DFT results

* a parallel bilayer of CdCl2 on SnSe2 with its upper layer shifted 7/12 of the cell's long diagonal from AbC CaB stacking, sites lettered from the bottom, anions in capitals, strained to a common lattice, AbC AbC is at 1/3: r²SCAN+rVV10 (remark: not checked against measurements) relative energy with respect to AbC AbC stacking 8.02 meV per unit cell, spacing of the atomic planes bounding the van der Waals gap 3.207 angstrom, electrostatic potential jump from the vacuum below to the vacuum above 52.1 mV